First-principles data

m-hafnium oxide, N_O–N_O pair, in its lowest form at each charge
functional: DFT (r2SCAN)
remark: not checked against measurements
trace of the relaxation volume tensor for q = +3, EF at the VBM: 3.7 Å3
defect relaxation volume in charge state +3 at EF = E_CBM: 6.3 Å3

4H-silicon carbide, Ga_Si–O_C pair, in its lowest form at each charge
functional: hybrid DFT (HSE06)
remark: not checked against measurements
trace of the relaxation volume tensor for q = -1, EF at the VBM: 6.8 Å3
defect relaxation volume in charge state -1 at EF = E_CBM: 6.4 Å3
∂E^f/∂ε_biax, (001) plane, tensile ε > 0, q = -1, EF = VBM: -112 meV/%
dE_f/dε for uniaxial stress ∥ [100] (ε > 0 in tension, q = -1, EF = E_VBM, min. over orientations): -139 meV/%
upper limit over orientations of the formation energy vs. tensile strain slope, uniaxial stress along [100], charge -1, Fermi energy at the valence band edge: 47 meV/%

sapphire (alumina), C_Al–Zn_Al pair, in its lowest form at each charge
functional: DFT (r2SCAN)
remark: not checked against measurements
trace of the relaxation volume tensor for q = +1, EF at the VBM: 6.4 Å3
defect relaxation volume in charge state +1 at EF = E_CBM: 14.3 Å3

monoclinic zirconia (P21/c, #14), Nb_Zr–O_i pair, in its lowest form at each charge
functional: hybrid DFT (HSE06)
remark: not checked against measurements
trace of the relaxation volume tensor for q = -1, EF at the VBM: -3.4 Å3
defect relaxation volume in charge state -1 at EF = E_CBM: -2.9 Å3
∂E^f/∂ε_biax, (001) plane, tensile ε > 0, q = -1, EF = VBM: 81 meV/%
dE^f/dε under [100] uniaxial tension, charge state -1, EF = EV: 65 meV/%

GaN (gallium nitride), Mn_Ga–Va_Ga pair, in its lowest form at each charge
functional: DD-r²SCAN
remark: the spin is unsure; not checked against measurements
trace of the relaxation volume tensor for q = +1, EF at the VBM: 1.4 Å3
defect relaxation volume in charge state +1 at EF = E_CBM: 7.4 Å3
∂E^f/∂ε_biax, (001) plane, tensile ε > 0, q = +1, EF = VBM: -74 meV/%
dE_f/dε for uniaxial stress ∥ [100] (ε > 0 in tension, q = +1, EF = E_VBM, min. over orientations): -45 meV/%
upper limit over orientations of the formation energy vs. tensile strain slope, uniaxial stress along [100], charge +1, Fermi energy at the valence band edge: -1 meV/%

zinc-blende GaAs (F-43m), Ga on As's site next to interstitial H, in its lowest form at each charge
functional: DFT (r2SCAN)
defect relaxation volume for q = 0: 11.4 Å3
minimum dE_f/dε over defect orientations for biaxial tensile strain in the (001) plane, charge state 0: -65 meV/%
maximum dE_f/dε over defect orientations for biaxial tensile strain in the (001) plane, charge state 0: -56 meV/%
rate of change of the formation energy with uniaxial-stress tensile strain along [110], q = 0, lowest value over orientations: -53 meV/%
strain derivative of the defect formation energy for uniaxial stress along [110] (tensile strain positive), charge state 0, maximum over defect orientations: -3 meV/%